## InGa7Se7S (P3m1)
PBE+D3(BJ) results
orientationally averaged effective hole mass (harmonic average): 0.227 m0

## Ge₃Si₁₃ (Cm, No. 8), (001) plane strained biaxially by -1.6%
GFN1-xTB (tight binding) results
orientationally averaged effective hole mass (harmonic average): 0.275 m0
strain-induced change in total energy: 5.393 meV per atom
mean in-plane stress (negative in compression): -2.441 GPa

## GeMg₂O₆Si (Cm, No. 8)
AM05 results
orientationally averaged effective hole mass (harmonic average): 2.886 m0

## O₆Si₂Zr (C2, No. 5)
RPBE results
orientationally averaged effective hole mass (harmonic average): 4.726 m0

## S₃SeSnZr (P3m1, No. 156), (0001) plane strained biaxially by +0.75%
r²SCAN+rVV10 results
orientationally averaged effective hole mass (harmonic average): 0.346 m0

## BiNbO₆Pb₂ (Amm2, No. 38), (010) plane strained biaxially by -3%
DFT (PBE) results
orientationally averaged effective hole mass (harmonic average): 0.801 m0
strain-induced change in total energy: 7.752 meV per atom
mean in-plane stress (negative in compression): -2.343 GPa

## silver bismuth tetraiodide (AgBiI₄) (Imma, No. 74), under +3% shear between [100] and [001]
vdW-DF results
remark: doubtful
orientationally averaged effective hole mass (harmonic average): 1.327 m0

## SnTi2O6 (C2)
DFT (PBEsol) results
remark: doubtful
orientationally averaged effective hole mass (harmonic average): 4.787 m0

## Pb₃SeSn₂Te₄ (Cm, No. 8)
DFT (PBE) results
remark: doubtful: the gap is so narrow that the bands may be inverted
orientationally averaged effective hole mass (harmonic average): 0.105 m0

## CdMnO₃ (I4/mcm, No. 140)
RPBE results
orientationally averaged effective hole mass (harmonic average): 2.419 m0
largest single-site spin moment (m_max): 2.557 μ_B

## TiSiO4 (P2), +3% biaxial strain in the (010) plane, other dimensions held
DFT (PBE) results
remark: doubtful
orientationally averaged effective hole mass (harmonic average): 2.442 m0
strain-induced change in total energy: 12.03 meV per atom

## dicesium trisulfide (Cs₂S₃) (Cmc2₁, No. 36)
DFT (PBE) results
orientationally averaged effective hole mass (harmonic average): 3.825 m0

## GeN₄Si₂ (Pm, No. 6), +3% biaxial (001) strain at constant perpendicular cell length
DFT (PBE) results
orientationally averaged effective hole mass (harmonic average): 1.171 m0
mean in-plane stress (negative in compression): 13.53 GPa

## orthorhombic zinc silicon nitride
mBJ results
remark: doubtful
orientationally averaged effective hole mass (harmonic average): 1.447 m0

## CrMoO₆ (Amm2, No. 38), (001) plane strained biaxially by +1.2%
r2SCAN meta-GGA results
orientationally averaged effective hole mass (harmonic average): 1.502 m0

## Li₄O₁₀Si₂TiZr (P4mm, No. 99)
DFT (PBEsol) results
orientationally averaged effective hole mass (harmonic average): 1.524 m0

## HfO₆Pb₂Sn (I4mm, No. 107), at the lattice parameters of Pb₂HfTiO₆
DFT (PBEsol) results
orientationally averaged effective hole mass (harmonic average): 0.556 m0

## Ga₃InS₄ (P3m1, No. 156)
PBE+D3(BJ) results
orientationally averaged effective hole mass (harmonic average): 0.370 m0

## O₆Pb₂SnTi (P4/mmm, No. 123)
LAK results
remark: doubtful
orientationally averaged effective hole mass (harmonic average): 1.436 m0

## CaNb2O6 (P42/mnm), -3.6% biaxial strain in the (001) plane
DFT (PBEsol) results
orientationally averaged effective hole mass (harmonic average): 2.192 m0
strain-induced change in total energy: 33.80 meV per atom
mean in-plane stress (negative in compression): -12.03 GPa

## AsClMg₂ (P3m1, No. 156)
DFT (PBEsol) results
remark: doubtful
orientationally averaged effective hole mass (harmonic average): 0.297 m0

## S₄Sn₃Zn (P3m1, No. 156)
PW91 results
remark: doubtful: it relaxed to a cell whose proportions differ from the given one's by over 8%
orientationally averaged effective hole mass (harmonic average): 0.684 m0

## gold monoiodide (AuI) (P4₂/ncm, No. 138)
PBE+D3(BJ) results
orientationally averaged effective hole mass (harmonic average): 0.492 m0

## GaIn₅P₆ (P31m, No. 157)
DFT (PBE) results
orientationally averaged effective hole mass (harmonic average): 0.142 m0
G_Hill: 33.22 GPa
polycrystalline Young's modulus (Hill): 84.50 GPa
elastic stiffness constant C11: 109.5 GPa
elastic stiffness constant C12: 42.95 GPa

## In₃N₆ScY₂ (C2, No. 5), uniaxial strain ∥ [001]: +2.4%, transverse dimensions constant
r2SCAN meta-GGA results
remark: doubtful
orientationally averaged effective hole mass (harmonic average): 0.582 m0

## alpha-germanium(IV) nitride, (101̄0) plane strained biaxially by -1%
DFT (PBEsol) results
remark: doubtful
orientationally averaged effective hole mass (harmonic average): 1.324 m0

## InNaTe₂ (I4/mcm, No. 140), at p = 1 GPa
r2SCAN meta-GGA results
orientationally averaged effective hole mass (harmonic average): 0.502 m0

## Al₃AsGa₂Sb₄ (Imm2, No. 44)
PBE+D3 results
orientationally averaged effective hole mass (harmonic average): 0.106 m0

## HfSe₈Zr₃ (Amm2, No. 38)
r2SCAN meta-GGA results
orientationally averaged effective hole mass (harmonic average): 0.316 m0

## Ge₂SbScTe₅ (P3m1, No. 156), -2.4% biaxial (0001) strain at constant perpendicular cell length
rVV10 results
orientationally averaged effective hole mass (harmonic average): 0.112 m0
strain-induced change in total energy: 11.58 meV per atom
mean in-plane stress (negative in compression): -2.667 GPa

## Ge₈SSe₇ (Cm, No. 8), ε_[010] = -1.5%, uniaxial
rev-vdW-DF2 results
remark: doubtful
orientationally averaged effective hole mass (harmonic average): 0.395 m0

## HfO₆SnZn₂ (R3, No. 146)
DFT (PBEsol) results
remark: doubtful
orientationally averaged effective hole mass (harmonic average): 4.112 m0